compound	symmetry	system	method	remark	result
beta-Ga₂O₃	-	substitutional Br on the O site (Br_O), on the O site with 3 Ga neighbours at a mean 1.91 Å, net spin 0 μB at charge +3 and 1 μB at charge +2	HISS	one charge is never the lowest (negative U); one vibration describes it poorly; from an extrapolated curve; such values missed their lab check	mean number of phonons emitted (Huang–Rhys factor) on relaxing in charge state +3 from the charge +2 geometry 62
low quartz (SiO₂)	-	substitutional C on the Si site adjacent to a H interstitial (C_Si–Hᵢ), net spin 0 μB at charge +1 and 1 μB at charge 0, in a metastable form at charge 0	DD-r2SCAN	one charge is never the lowest (negative U); one vibration describes it poorly; such values missed their lab check	mean number of phonons emitted (Huang–Rhys factor) on relaxing in charge state +1 from the charge 0 geometry 43; effective harmonic phonon energy of the q = +1 potential energy curve in the +1/0 configuration coordinate diagram 66 meV; mean number of phonons emitted (Huang–Rhys factor) on relaxing in charge state 0 from the charge +1 geometry 30; effective harmonic phonon energy of the q = 0 potential energy curve in the +1/0 configuration coordinate diagram 69 meV; emission FWHM at 0 K for electron capture in charge state +1 0.55 eV; full width at half maximum of the emission band at 0 K for hole capture at charge 0 0.85 eV
alpha-Al₂O₃	R3̄c	substitutional Ta on the Al site (Ta_Al), net spin 3 μB at charge -1 and 2 μB at charge -2	DD-r2SCAN	one vibration describes it poorly; such values missed their lab check	mean number of phonons emitted (Huang–Rhys factor) on relaxing in charge state -1 from the charge -2 geometry 50; effective harmonic phonon energy of the q = -1 potential energy curve in the -1/-2 configuration coordinate diagram 45 meV; effective harmonic phonon energy of the q = -2 potential energy curve in the -1/-2 configuration coordinate diagram 51 meV; full width at half maximum of the emission band at 0 K for hole capture at charge -2 0.60 eV
wurtzite GaN	-	substitutional P on the N site adjacent to a F interstitial (P_N–Fᵢ), net spin 0 μB at charge +1 and 1 μB at charge 0	r2SCAN	one charge is never the lowest (negative U); one vibration describes it poorly; such values missed their lab check	mean number of phonons emitted (Huang–Rhys factor) on relaxing in charge state +1 from the charge 0 geometry 49; effective harmonic phonon energy of the q = +1 potential energy curve in the +1/0 configuration coordinate diagram 22 meV; effective harmonic phonon energy of the q = 0 potential energy curve in the +1/0 configuration coordinate diagram 31 meV
α-quartz GeO₂	-	substitutional Mg on the Ge site (Mg_Ge), net spin 0 μB at charge 0 and 1 μB at charge -1, in a metastable form at charge 0	HSE06	it has rearranged away from the named sites; a lower electronic state was found; one vibration describes it poorly; such values missed their lab check	mean number of phonons emitted (Huang–Rhys factor) on relaxing in charge state 0 from the charge -1 geometry 47; effective harmonic phonon energy of the q = 0 potential energy curve in the 0/-1 configuration coordinate diagram 41 meV; effective harmonic phonon energy of the q = -1 potential energy curve in the 0/-1 configuration coordinate diagram 20 meV
B4 ZnO	-	substitutional As on the O site (As_O), net spin 0 μB at charge +3 and 1 μB at charge +2	DD-r2SCAN	it has rearranged away from the named sites; the same atoms are lower as another defect; a lower electronic state was found; one charge is never the lowest (negative U); one vibration describes it poorly; such values missed their lab check	mean number of phonons emitted (Huang–Rhys factor) on relaxing in charge state +3 from the charge +2 geometry 61; effective harmonic phonon energy of the q = +3 potential energy curve in the +3/+2 configuration coordinate diagram 30 meV; effective harmonic phonon energy of the q = +2 potential energy curve in the +3/+2 configuration coordinate diagram 22 meV
wurtzite AlN	-	substitutional B on the Al site adjacent to a N-site vacancy (B_Al–V_N), net spin 1 μB at charge 0 and 0 μB at charge -1	HISS	a lower electronic state was found; one vibration describes it poorly; such values missed their lab check	mean number of phonons emitted (Huang–Rhys factor) on relaxing in charge state 0 from the charge -1 geometry 25; effective harmonic phonon energy of the q = 0 potential energy curve in the 0/-1 configuration coordinate diagram 71 meV; mean number of phonons emitted (Huang–Rhys factor) on relaxing in charge state -1 from the charge 0 geometry 28; effective harmonic phonon energy of the q = -1 potential energy curve in the 0/-1 configuration coordinate diagram 52 meV; full width at half maximum of the emission band at 0 K for hole capture at charge -1 0.50 eV
zinc blende ZnSe	F4̄3m	H interstitial (Hᵢ), net spin 0 μB at charge +1 and 1 μB at charge 0	r2SCAN	a lower electronic state was found; one charge is never the lowest (negative U); one vibration describes it poorly; from an extrapolated curve; such values missed their lab check	mean number of phonons emitted (Huang–Rhys factor) on relaxing in charge state 0 from the charge +1 geometry 49